Formula; Symmetry; Method; Pugh ratio (K/G); Longitudinal wave velocity [km s⁻¹]; Transverse acoustic velocity [km s⁻¹]; Average elastic wave velocity vm [km s⁻¹]; Debye temperature (ΘD) [K]; Minimum lattice contribution to the thermal conductivity [W/(m K)]
C6H6LaNO8S; #2; r2SCAN+rVV10; 2.22; 4.85; 2.58; 2.88; 390; 1.2